First-principles data

SiCl2F2* dissociation to SiCl2F* and F* on NiSi(010) with mixed Ni/Si termination (indexed with b < a < c)
functional: RPBE//rev-vdW-DF2
remark: the path may rise further; only an estimate, as no saddle converged
E_TS relative to the gas-phase reactant: 1.28 eV